Calculations on a substrate-free ZrO₂ film 6 cation layers thick, cut parallel to the (1̄11) plane of the monoclinic P21/c crystal (2 Zr of the outermost cation layer replaced by In, with 1 O vacancy, per 44 Å² cell, no adsorbates) with LDA on r2SCAN+rVV10 geometries (remark: not checked against measurements) yield an E_sol(In) per In, bixbyite In₂O₃ absorbed, monoclinic ZrO₂ expelled of 0.148 eV per In and a change in vacuum-level discontinuity on dopant incorporation (surface near the dopants minus remote surface) of -0.43 eV.